Calculated properties

formula, space group, system, method, remark, result
ZrNbN2, P3m1, -, DFT (LDA), -, electronic DOS g(EF) 0.809 states/eV per atom; average band velocity magnitude at EF 2.702 10⁵ m/s
MoReTe4, P-6m2, under 1 GPa, DFT (LDA), -, electronic DOS g(EF) 0.683 states/eV per atom; degree of spin polarisation around EF 16.51 %; maximum atom-resolved spin moment 0.396 μB
zinc-blende Sn0.5Ge0.5, -, under 1.5 GPa, DFT-PBEsol, -, electronic DOS g(EF) 0.028 states/eV per atom
Pb6PAs3, R-3m, +1% biaxial strain in the (0001) plane, rev-vdW-DF2, "doubtful: the k-mesh, or the interpolation on it, may be too coarse", electronic DOS g(EF) 0.183 states/eV per atom
Ni2Ag3Cu2Ga, Pmmm, -2% equibiaxial strain in (001), vdW-DF-cx, -, electronic DOS g(EF) 0.301 states/eV per atom
Cs2AuSbI6, P4/mmm, -, PBE+D3(BJ), doubtful, electronic DOS g(EF) 0.207 states/eV per atom
ScAs, Fm-3m, on the lattice of ScP, DFT-PBE, -, electronic DOS g(EF) 0.130 states/eV per atom; Hill-averaged shear modulus GH 64.14 GPa; VRH Young's modulus 163.9 GPa; C11 284.7 GPa; C12 41.84 GPa; C44 40.61 GPa
Mn3Co3AsP2, P-62m, -, PW91, -, electronic DOS g(EF) 0.546 states/eV per atom; degree of spin polarisation around EF -33.38 %; maximum atom-resolved spin moment 2.810 μB
B1 ZrN, -, +1% uniaxial strain parallel to [001], DFT-PBEsol, -, electronic DOS g(EF) 0.331 states/eV per atom; average band velocity magnitude at EF 10.28 10⁵ m/s; E_strained − E_unstrained 1.816 meV per atom; axial stress under uniaxial loading (tensile positive) 5.074 GPa
CaGa2, P6/mmm, -, DFT-PBEsol, -, electronic DOS g(EF) 0.424 states/eV per atom; average band velocity magnitude at EF 7.327 10⁵ m/s
Ag5As, R32, -, DFT-r2SCAN, -, electronic DOS g(EF) 0.204 states/eV per atom
BaSrTa2O6, P4/mmm, -, DFT-PBEsol, "doubtful: the k-mesh, or the interpolation on it, may be too coarse", electronic DOS g(EF) 0.237 states/eV per atom
Ba2CuTe3, P-6, under 6 GPa, DFT-PBE, doubtful, electronic DOS g(EF) 0.299 states/eV per atom
Ti2TaNbSi2Ge2, Pmm2, -1% equibiaxial strain in (010), DFT-PBEsol, -, electronic DOS g(EF) 0.479 states/eV per atom
CuZnH3, Pm-3m, -, DFT-PBE, -, electronic DOS g(EF) 0.223 states/eV per atom
layered LiTiO2, -, +0.8% uniaxial strain parallel to [1-100], DFT-PBEsol, -, electronic DOS g(EF) 0.386 states/eV per atom; average band velocity magnitude at EF 4.427 10⁵ m/s; E_strained − E_unstrained 0.477 meV per atom; axial stress under uniaxial loading (tensile positive) 2.334 GPa